Simulation summary

| formula | symmetry | case | method | electron work function [eV] |
|---|---|---|---|---|
| Y4Ag3Zn | P4/mmm, #123 | (110) facet, 5.0 Å film | HISS | 3.35 |
| La3Pt2Ge4 | C2/m, #12 | (010) facet, 4.3 Å film | HSE12s | 3.98 |
| HfGe | - | (001)-oriented film, about 10 Å thick | r2SCAN | 3.60 |
| MoRu2 | P63/mmc | (0001) surface, 19.6 Å film | rMS-RPBEl | 4.42 |
| ZrRuRhGa | F-43m, #216 | (110) facet, 11.0 Å film | r²SCAN+SOC | 4.15 |
| SrLa2Ag | P4mm | (110) surface, 10.6 Å film | v2-sregTM | 2.82 |
| Cu2MoCl6 | R-3 | sheet, 2 layers | r²SCAN+D3(BJ) | 6.03 |
| Hf2Ni | I4/mcm, #140 | (101) facet, 10.0 Å film | LDA | 3.90 |